Simulation summary

| Compound | System | Method | Remark | ΔE relative to on-surface F [eV] |
|---|---|---|---|---|
| subsurface interstitial F under the Si/Ti-terminated Ti5Si3(0001) surface | 2.1 F atoms/nm², most stable site 2.15 to 4.3 Å deep | RPBE on rescaled rev-vdW-DF2 geometries | the same calculation in rev-vdW-DF2 missed its lab check on pure metals; reference state: not fully relaxed | 1.44 |